| formula | system | method | remark | Δns in the atomic sphere relative to the same atom without the defect |
|---|---|---|---|---|
| amorphous InGaZnO4 | In atom (with a share of the trapped electrons; neighbours O at 2.21, 2.25, 2.26 and 2.28 Å; nearest metal In at 2.83 Å; 1.59 Å from the defect) at an O vacancy holding one H (charge -1; as H on metal; the missing O was bonded to 3 In and 1 Ga; nearest metals In at 1.6 Å, In at 1.8 Å, In at 2.2 Å, Zn at 3.5 Å and Ga at 3.6 Å) | r²SCAN | a learned potential made the glass; metals trap two of the electrons, and in HSE06 such forms are almost never as stable as charge +1 | 0.20 |